Q: What does transition-state theory on r2SCAN+rVV10 give for the reaction [C4H9S]* + SiH3(NSi2H6) → NSi2H6* + [C4H9S]SiH3 at a full inhibitor layer of butanethiol (bound by BuSH → C4H9S* + ½ H2; 5.6 per nm²) on bare TiN(100) slab (1.78 nm² periodic slab, gas held at 10 Pa) (remark: not checked against measurements; from a constrained structure, not a true saddle; the reference layer relaxed to a lower form; with estimated vibrations)?
A: The Arrhenius activation energy of the reaction from the adsorbed state at 250 °C is 4.52 eV, the log10 of the prefactor of the reaction from the adsorbed state in s⁻¹ at 250 °C is 8.5, the lg(k/s⁻¹) for the reaction starting from the adsorbed state, 250 °C is -35.0 and the log10 of the reaction probability per surface collision at 250 °C is -49.2.

Task: estimate the transition-state theory on optB88-vdW//r2SCAN+rVV10 result for the reaction HfCp2Me2 → C12H15Hf* + H* (by C-H scission; HfCp2Me2 = bis(cyclopentadienyl)dimethylhafnium) at a full inhibitor layer of bis(dimethylamino)dimethylsilane (bound by SiMe2(NMe2)2 → SiC6H17N2* + ½ H2; 1.9 per nm²), less one molecule per cell, on clean ruthenium (0001) surface (1.57 nm² periodic slab, gas held at 10 Pa) (remark: not checked against measurements; with estimated vibrations).
Answer: Arrhenius activation energy of the reaction from the adsorbed state at 250 °C 0.43 eV, lg(k/s⁻¹) for the reaction starting from the adsorbed state, 250 °C 8.9, common logarithm of the rate coefficient for the reverse process (per second) at 250 °C 4.7 and log10 of the reaction probability per surface collision at 250 °C 0.0

Task: estimate the transition-state theory on optB88-vdW//r2SCAN+rVV10 result for the reaction Ru(EtCp)(NC4H4) → C11H12NRu* + H* (by C-H scission; Ru(EtCp)(NC4H4) = (ethylcyclopentadienyl)(pyrrolyl)ruthenium) at a full inhibitor layer of butanethiol (bound by BuSH → C4H9S* + ½ H2; 6.1 per nm²) on clean copper (111) surface (1.48 nm² periodic slab, gas held at 10 Pa) (remark: not checked against measurements; a surface atom is drawn up, over an unknown barrier; from a constrained structure, not a true saddle; with estimated vibrations).
Answer: Arrhenius activation energy of the reaction from the adsorbed state at 250 °C 4.26 eV, lg(k/s⁻¹) for the reaction starting from the adsorbed state, 250 °C -27.4 and log10 of the reaction probability per surface collision at 250 °C -41.0

Q: What does transition-state theory on optB88-vdW//r2SCAN+rVV10 give for the reaction Hf(NMe2)4 → HfC8H24N4(H)* (in which the surface's O-H bond parts, with what it took from the surface in brackets; Hf(NMe2)4 = tetrakis(dimethylamido)hafnium) at a full inhibitor layer of benzoic acid (bound by PhCOOH + OH* → C7H5O2* + H2O; 5.0 per nm²) on a-HfO2 with a surface OH coverage of 6.7 per nm² (1.19 nm² periodic slab, gas held at 10 Pa) (remark: not checked against measurements; a surface atom is drawn up, over an unknown barrier; from a constrained structure, not a true saddle; one patch of a glass that a learned potential made; with estimated vibrations)?
A: The Arrhenius activation energy of the reaction from the adsorbed state at 250 °C is 3.86 eV, the lg(k/s⁻¹) for the reaction starting from the adsorbed state, 250 °C is -27.3 and the log10 of the reaction probability per surface collision at 250 °C is -37.7.

Q: What does transition-state theory on optB88-vdW//r2SCAN+rVV10 give for the reaction MoH2(C5H5)* + H2 → MoH3(C5H5)* + H* (with that H on an atom that held the fragment) on methylated amorphous SiO2 (a model of SiOCH), with 2.8 Si-CH3 and 1.4 OH per nm², carrying the product of O-H* + MoCp2H2 → O-MoH2(C5H5)* + CpH (1.45 nm² periodic slab, gas held at 10 Pa) (remark: not checked against measurements; one patch of a glass that a learned potential made; the slab may have a lower form; with estimated vibrations)?
A: The Arrhenius activation energy of the reaction from the adsorbed state at 250 °C is 1.49 eV, the lg(k/s⁻¹) for the reaction starting from the adsorbed state, 250 °C is -1.0 and the log10 of the gross forward rate per site in s⁻¹ at 250 °C, not corrected for the reverse reaction is -10.3.

Q: What does transition-state theory on r2SCAN+rVV10 give for the reaction [C6H5O3P]H* + MoCl5 → [C6H5O3P]MoCl4* + HCl at a full inhibitor layer of phenylphosphonic acid (bound by PhPO3H2 → PC6H6O3* + ½ H2; 2.0 per nm²) on bare W(110) (1.48 nm² cell, gas at 10 Pa) (remark: not checked against measurements; the adsorbed precursor is ionized, so this holds only at about one per cell; with estimated vibrations)?
A: The Arrhenius activation energy of the reaction from the adsorbed state at 400 °C is 0.59 eV, the log10 of the prefactor of the reaction from the adsorbed state in s⁻¹ at 400 °C is 11.4 and the lg(k/s⁻¹) for the reaction starting from the adsorbed state, 400 °C is 6.9.

Task: estimate the transition-state theory on ωB97M-V//r2SCAN+rVV10 result for the reaction O-H* + MoO2Cl2 → O-MoO2Cl* + HCl at a full inhibitor layer of (dimethylamino)dimethyl(octyl)silane (bound by SiMe2(nOct)(NMe2) + H* → SiC10H23* + C2H7N; 2.7 per nm²) on a-Al2O3 with a surface OH coverage of 7.2 per nm² (1.11 nm² periodic slab, gas held at 10 Pa) (remark: not checked against measurements; an unconfirmed saddle; one patch of a glass that a learned potential made; the slab has a lower form; with estimated vibrations).
Answer: Arrhenius activation energy of the reaction from the adsorbed state at 400 °C 1.13 eV, lg(k/s⁻¹) for the reaction starting from the adsorbed state, 400 °C 2.3 and log10 of the reaction probability per surface collision at 400 °C -10.3

Q: What does transition-state theory on optB88-vdW//r2SCAN+rVV10 give for the reaction Si-H* + HfCl4 → Si-Cl* + HfHCl3 on Si(110), with one H on each top Si atom (1.25 nm² cell, gas at 10 Pa) (remark: r2SCAN+rVV10 missed its lab check on sticking probabilities)?
A: The Arrhenius activation energy of the reaction from the adsorbed state at 250 °C is 1.36 eV, the lg(k/s⁻¹) for the reaction starting from the adsorbed state, 250 °C is -1.2, the common logarithm of the rate coefficient for the reverse process (per second) at 250 °C is 9.2 and the log10 of the reaction probability per surface collision at 250 °C is -13.6.

Task: estimate the transition-state theory on rev-vdW-DF2//r2SCAN+rVV10 result for the reaction Ru(tmm)(CO)3 → Ru(tmm)(CO)2* + CO* (Ru(tmm)(CO)3 = tricarbonyl(trimethylenemethane)ruthenium) at a full inhibitor layer of butanethiol (bound by BuSH → C4H9S* + H*; 4.4 per nm²), less one molecule per cell, on bare NiSi(010), in the setting Pnma, whose b is the shortest axis (1.13 nm² cell, gas at 10 Pa) (remark: not checked against measurements; the reference layer relaxed to a lower form; the slab has a lower form; with estimated vibrations).
Answer: Arrhenius activation energy of the reaction from the adsorbed state at 250 °C 2.31 eV, lg(k/s⁻¹) for the reaction starting from the adsorbed state, 250 °C -11.3, common logarithm of the rate coefficient for the reverse process (per second) at 250 °C -1.2 and log10 of the gross forward rate per site in s⁻¹ at 250 °C, not corrected for the reverse reaction -23.9

Task: estimate the transition-state theory on HSE06-D3(BJ)//r2SCAN+rVV10 result for the reaction N-H* + Hf(NMe2)4 → N-Hf(NMe2)3* + HNMe2 (Hf(NMe2)4 = tetrakis(dimethylamido)hafnium) at a full inhibitor layer of (3-aminopropyl)triethoxysilane (bound by APTES → SiC9H22NO3* + H*; 1.7 per nm²), less one molecule per cell, on NH2/NH-terminated amorphous Si3N4 (4.3 NH2/nm², 4.3 NH/nm²) (1.16 nm² periodic slab, gas held at 10 Pa) (remark: not checked against measurements; its edge-sharing tetrahedra may be unusually reactive; one patch of a glass that a learned potential made; the slab has a lower form; with estimated vibrations).
Answer: Arrhenius activation energy of the reaction from the adsorbed state at 250 °C 0.27 eV, lg(k/s⁻¹) for the reaction starting from the adsorbed state, 250 °C 10.5, common logarithm of the rate coefficient for the reverse process (per second) at 250 °C 10.4 and log10 of the reaction probability per surface collision at 250 °C -5.4